DFT results

| Formula | Symmetry | Functional | Gutzwiller mass enhancement m*/m | Electronic specific heat coefficient per formula unit (Gutzwiller approximation) [mJ/(mol K²)] | Single-axis root-mean-square local moment of the most magnetic atom in the Gutzwiller approximation [Bohr magnetons] |
|---|---|---|---|---|---|
| MoH2 | Fm-3m, #225 | r2SCAN+Gutzwiller | 1.06 | 2.7 | 1.68 |